First-principles data

Crystal	Symmetry	Method	Remark	Lattice thermal conductivity in its worst direction at 300 K by the Boltzmann equation in r2SCAN+U [W/(m K)]	Ratio of the best direction's lattice thermal conductivity to the worst's at 300 K by the Boltzmann equation in r2SCAN+U	Mean lattice thermal conductivity in r2SCAN+U with dispersion forces at 300 K [W/(m K)]
hexagonal chromium tribromide	P6₃/mcm	Boltzmann equation in r2SCAN+U+rVV10	without scattering by spins	0.78	20.46	5.81